Calculated properties

Compound & Space group & System & Theory & Remark & Energy of substitution [eV] \\
\hline
InGaS2 & P63mc & Pb substituting for In, 1 in 8 & PBE+D3(BJ) & - & 1.6 \\
rock-salt HfN & Fm-3m & P substituting for N, 1 in 16 & DFT (LDA) & doubtful: it includes the strain energy of another functional's geometry & 4.6 \\
BiSbSTe$_{2}$ & - & Pb on the Bi site in a sheet, 1 of 4 replaced & DFT-PBEsol & doubtful: it includes the strain energy of another functional's geometry & 0.6 \\
MgGa$_{2}$GeN$_{4}$ & I$\bar{4}$ & Si on the Ga site (site 2 of 2), 1 of 10 replaced & vdW-DF-cx & doubtful: it includes the strain energy of another functional's geometry & -0.3 \\
BaLaGaO$_{4}$ & P2$_{1}$2$_{1}$2$_{1}$ & Al on the Ga site, 1 of 4 replaced & DFT-PBE & - & -2.8 \\
LaYO$_{3}$ & P$\bar{3}$m1 & Cl on the O site (next to 4 Y), 1 of 18 replaced & DFT-PBE & doubtful: it includes the strain energy of another functional's geometry & 4.8 \\
ThB$_{2}$C & R$\bar{3}$m & N on the B site, 1 of 12 replaced & SevenNet-l3i5 (machine-learned potential) & - & 1.1 \\
Pt$_{5}$InP & P4/mmm & Ag on the In site, 1 of 4 replaced & DFT-PBE & - & 1.5 \\
InTe & I4/mcm & Br substituting for Te, under +1% of biaxial strain in the (001) plane, 1 in 16 & PW91 & doubtful: it includes the strain energy of another functional's geometry & -0.2 \\
cubic La$_{2}$O$_{3}$ & - & Sc on the La site (site 2 of 2), 1 of 16 replaced & DFT-PBE & - & 0.5 \\
TiAgZn$_{3}$P$_{4}$ & P$\bar{4}$3m & Te on the P site, 1 of 16 replaced & r2SCAN+SOC & doubtful: it includes the strain energy of another functional's geometry & -0.9 \\
HfTiSi$_{2}$ & R$\bar{3}$m & vanadium on the Ti site, 1 of 8 replaced & PET-MAD-S 1.6 (machine-learned potential) & doubtful: it relaxed to a cell whose proportions differ from the given one's by over 8% & 0.9 \\